Computed values

## rutile VO2 [P42/mnm]
DFT-PBE results
density of states within about 0.2 eV of the Fermi energy: 0.511 states/eV per atom
spin polarisation near the Fermi level: 96.35 %
Hill shear modulus: 117.4 GPa
isotropic Young's modulus in the Voigt–Reuss–Hill (VRH) scheme: 300.1 GPa
largest single-site spin moment (m_max): 0.833 μB
relative total energy (I4/mmm phase taken as zero): 19.94 meV/atom

## GaTa₃ [Cmmm]
DFT-PBEsol results
atomic volume: 17.1 Å3/atom